DFT results

Task: estimate the r²SCAN+rVV10 result for BTe in P63/mmc.
Answer: crystal density 5.51 g/cc, formation energy with respect to competing phases 163 meV atom⁻¹ and cohesive energy (E_coh) 4.21 eV atom⁻¹

Q: What does r²SCAN+rVV10 give for TeO2 in P41212?
A: The crystal density is 4.75 g/cc, the formation energy with respect to competing phases is 168 meV atom⁻¹ and the cohesive energy (E_coh) is 3.69 eV atom⁻¹.
As measured, TeO2 (α (paratellurite), P41212) has a density of 6 g/cm³ (single crystal).